First-principles data

According to DFT-r2SCAN, BLiO4Si (space group #7) has a maximum longitudinal piezoelectric stress coefficient of 0.44 C m⁻², a d33,max of 2.4 pC/N, a maximum piezoelectric voltage constant g33 of 43.7 mV m/N, a maximum shear piezoelectric coefficient of 3.9 pC/N, a piezoelectric d coefficient for hydrostatic loading of 0.4 pC/N and a highest piezoelectric coupling k² for thickness-longitudinal vibration of 1.6 %.